First-principles data

DFT-r2SCAN gives hydrogen interstitial close to the amorphous La$_2$O$_3$/amorphous SiO$_2$ interface (distance to interface 2 = 3.5 Å, in a-SiO$_2$, CN(O) = 1 at q = +1, CN(Si) = 1 at q = -1) (remark: one site in one model; one charge is only metastable; not converged with the cell's size; its depth differs with its charge; the same calculation in HSE06 missed its lab check) an ε(+1/0) − E$_{VBM}$, a-La$_2$O$_3$ of 4.46 eV.